{"formula": "gaseous VCl3(NEt2)⁺", "case": "singlet, cation of: trichloro(diethylamido)vanadium", "xc": "PBE0-D3(BJ)//ωB97X-D3(BJ)", "remark": "the ion is at best metastable", "triplet energy relative to the singlet (without ZPE) [eV]": 0.47}